Computed values

compound & symmetry & functional & result \\
\hline
Ca1 Cl2 Fr2 I2 & I4/mmm & r²SCAN+rVV10 & Cl quadrupolar coupling magnitude 8.49 MHz; highest ν_NQR(Cl) 4.27 MHz \\
F6 Mg1 Pd1 Zn1 & P-31c & DFT-HSE06 & calculated band gap 4.31 eV \\